{"formula": "Zn5S2Se2Te", "sg": "R3m", "xc": "Stillinger-Weber (force field)", "compression modulus [GPa]": 91}
{"formula": "W2InSi3", "sg": "P4mm", "xc": "GGA-PBEsol", "compression modulus [GPa]": 182}
{"formula": "Ti-Al-Mo-Ni compound TiAlMoNi", "sg": "Cmm2, #35", "xc": "MACE-MPA-0 (machine-learned potential)", "remark": "doubtful: the cell is unstable against strain in DFT", "compression modulus [GPa]": 158}
{"formula": "La-Ni-Ga compound LaNi2Ga5", "sg": "Immm, #71", "xc": "GGA-PBEsol", "compression modulus [GPa]": 102}
{"formula": "TiOs2Ge", "sg": "Fm-3m", "xc": "MACE-MPA-0 (machine-learned potential)", "compression modulus [GPa]": 350}
{"formula": "ScHBrI", "sg": "R3m, #160", "xc": "DFT-LDA", "compression modulus [GPa]": 37}
{"formula": "GaCd2AgSe2S2", "sg": "Fmm2, #42", "xc": "DFT-LDA", "compression modulus [GPa]": 65}
{"formula": "Ba4SbTe2Br", "sg": "I4/mmm, #139", "xc": "GGA-PBEsol", "compression modulus [GPa]": 29}
{"formula": "VNb2W3", "sg": "P4/mmm", "xc": "HSE06 hybrid DFT", "compression modulus [GPa]": 252}
{"formula": "CdInAlSe4 (cadmium indium aluminum selenide)", "sg": "I-4, #82", "xc": "PET-OMat-S (machine-learned potential)", "compression modulus [GPa]": 28}
{"formula": "Sr-Ag-Zn compound Sr2AgZn", "sg": "Fm-3m, #225", "xc": "GGA-PBEsol", "compression modulus [GPa]": 31}
{"formula": "Hf2Mo", "sg": "Cmcm", "xc": "MACE-MPA-0 (machine-learned potential)", "compression modulus [GPa]": 144}
{"formula": "InGa4AsBi4", "sg": "R3m, #160", "xc": "GGA-PBEsol", "compression modulus [GPa]": 43}
{"formula": "Y-Cu-Pd compound Y2CuPd", "sg": "Fm-3m, #225", "xc": "PET-MAD-S 1.6 (machine-learned potential)", "compression modulus [GPa]": 78}
{"formula": "Y3Lu3Al2O2 (yttrium lutetium aluminum oxide)", "sg": "Fmmm, #69", "xc": "GGA-PBEsol", "compression modulus [GPa]": 93}
{"formula": "ordered Mg0.5Cd0.5SiAs2", "sg": "I-4, #82", "xc": "r2SCAN meta-GGA", "compression modulus [GPa]": 68}
{"formula": "ordered InP0.25Sb0.75", "sg": "R3m, #160", "xc": "GGA-PBEsol", "compression modulus [GPa]": 47}
{"formula": "BeZn2S3", "sg": "Imm2", "xc": "GGA-PBEsol", "compression modulus [GPa]": 84}
{"formula": "ordered Ta0.5Nb0.5N", "sg": "Fmmm, #69", "xc": "PET-OMAD-S (machine-learned potential)", "compression modulus [GPa]": 278}
{"formula": "Ge2Y2S5", "sg": "P-3m1, #164", "xc": "DFT-LDA", "compression modulus [GPa]": 50}
{"formula": "Hf4SnPbAs6", "sg": "I-42m", "xc": "GGA-PBEsol", "compression modulus [GPa]": 111}
{"formula": "GaIn2P3", "sg": "Imm2", "xc": "GGA-PBEsol", "compression modulus [GPa]": 72}
{"formula": "Pd-Cu-In compound PdCuIn4", "sg": "I422, #97", "xc": "GGA-PBEsol", "compression modulus [GPa]": 88}
{"formula": "Pt-Cu-Al compound Pt2CuAl3", "sg": "P-3m1, #164", "xc": "r2SCAN meta-GGA", "compression modulus [GPa]": 177}